{"formula": "VSeClBr", "sg": "Imm2", "xc": "PBE+D3(BJ)", "density [g/cm^3]": 4.362, "average distance from each atom to its closest neighbor [angstrom]": 2.426, "a-axis length [angstrom]": 3.519, "length of lattice vector b [angstrom]": 4.778, "c-axis length [angstrom]": 11.11, "average distance from the Se site to its 2 nearest neighbors [angstrom]": 2.389}
{"formula": "Fe₂BiTiO₆", "sg": "C2/m", "xc": "DFT (PBEsol)", "remark": "not the ground state", "density [g/cm^3]": 6.423, "average distance from each atom to its closest neighbor [angstrom]": 1.846, "a-axis length [angstrom]": 6.605, "length of lattice vector b [angstrom]": 6.180, "c-axis length [angstrom]": 6.605, "angle between the a and c axes of the conventional cell [°]": 117.0}